Computed values

Q: What does r2SCAN+D3(BJ) give for thiourea (CH<sub>4</sub>N<sub>2</sub>S) phase VI (at 6 GPa)?
A: The calculated band gap is 3.12 eV.

Q: What does HSE give for PdO<sub>2</sub>F (space group C222<sub>1</sub>) (+3% biaxial strain in the (010) plane, other dimensions held)?
A: The calculated band gap is 0.00 eV.